DFT results

[r²SCAN+rVV10] Zr3TaTe8 (R-3m): ε_2^inter(0.5 eV) = 8.7, ε_2^inter(0.75 eV) = 7.9, ε_2^inter(1 eV) = 18, ε_2^inter(1.25 eV) = 18, ε_2^inter(1.5 eV) = 11, ε_2^inter(2 eV) = 4.7
[r2SCAN meta-GGA] WPd3 (Pmmn): ε_2^inter(0.5 eV) = 28, ε_2^inter(0.75 eV) = 26, ε_2^inter(1 eV) = 28, ε_2^inter(1.25 eV) = 43, ε_2^inter(1.5 eV) = 48, ε_2^inter(2 eV) = 32
[r2SCAN meta-GGA] Ca2AuGa12 (P4/mmm): ε_2^inter(3 eV) = 23, ε_2^inter(5 eV) = 5.6
[r2SCAN meta-GGA] Zr2Cu2Ga (Immm): ε_2^inter(3 eV) = 9.1, ε_2^inter(5 eV) = 9.4
[r2SCAN meta-GGA] Mg2Ni2Ga (Immm): ε_2^inter(3 eV) = 11, ε_2^inter(5 eV) = 5.5
[r2SCAN meta-GGA] NiRuZnGe (F-43m): ε_2^inter(3 eV) = 12, ε_2^inter(5 eV) = 7.7
[r²SCAN+rVV10] Na3Tl2NbSe6 (C2/m): ε_2^inter(3 eV) = 3.6, ε_2^inter(5 eV) = 9.2
[r2SCAN meta-GGA] Y3MgAl8 (R3m): ε_2^inter(0.5 eV) = 98, ε_2^inter(0.75 eV) = 57, ε_2^inter(1 eV) = 35, ε_2^inter(1.25 eV) = 27, ε_2^inter(1.5 eV) = 32, ε_2^inter(2 eV) = 34
[r2SCAN meta-GGA] YPtAl3 (P21/m): ε_2^inter(0.5 eV) = 42, ε_2^inter(0.75 eV) = 34, ε_2^inter(1 eV) = 32, ε_2^inter(1.25 eV) = 26, ε_2^inter(1.5 eV) = 23, ε_2^inter(2 eV) = 21
[r2SCAN meta-GGA] Zr5In6 (Immm): ε_2^inter(3 eV) = 14, ε_2^inter(5 eV) = 10
[r2SCAN meta-GGA] Mg4PdAg (F-43m): ε_2^inter(3 eV) = 5.8, ε_2^inter(5 eV) = 2.3
[r2SCAN meta-GGA] CaNi2CuGa4 (R-3m): ε_2^inter(0.5 eV) = 43, ε_2^inter(0.75 eV) = 31, ε_2^inter(1 eV) = 26, ε_2^inter(1.25 eV) = 22, ε_2^inter(1.5 eV) = 12, ε_2^inter(2 eV) = 11
[r2SCAN meta-GGA] YRh2Pt (R-3m): ε_2^inter(0.5 eV) = 82, ε_2^inter(0.75 eV) = 87, ε_2^inter(1 eV) = 70, ε_2^inter(1.25 eV) = 55, ε_2^inter(1.5 eV) = 36, ε_2^inter(2 eV) = 26
[r²SCAN+rVV10] Sr2Au2Sb (C2/m): ε_2^inter(0.5 eV) = 14, ε_2^inter(0.75 eV) = 11, ε_2^inter(1 eV) = 10, ε_2^inter(1.25 eV) = 16, ε_2^inter(1.5 eV) = 14, ε_2^inter(2 eV) = 13
[r2SCAN meta-GGA] LaCu3Si2 (C2/m): ε_2^inter(0.5 eV) = 57, ε_2^inter(0.75 eV) = 37, ε_2^inter(1 eV) = 30, ε_2^inter(1.25 eV) = 23, ε_2^inter(1.5 eV) = 21, ε_2^inter(2 eV) = 17
[r2SCAN meta-GGA] TiCoRhSi (F-43m): ε_2^inter(3 eV) = 21, ε_2^inter(5 eV) = 14